AuF6Sb (P-1), neutral V_Au, 32-atom host supercell | OFR2 (remark: doubtful) | total spin moment ms of the cell: 0.000 Bohr magnetons | largest single-site spin moment (m_max): 0.000 Bohr magnetons
AgCrSe3Sn (Cmcm) | r2SCAN | enthalpy of formation: -0.49 eV atom⁻¹
V6PtNi (Pm-3), neutral Ni-on-Pt antisite, 32-atom cell, from the pure elements | vdW-DF2 (remark: doubtful: it includes the strain energy of another functional's geometry) | formation energy: 0.38 eV
Br6GeScTl (P312), (11-20) surface plane, 7.0 Å thick layer | HISS+SOC | calculated smallest valence-to-conduction band gap at the same k-point: 4.259 eV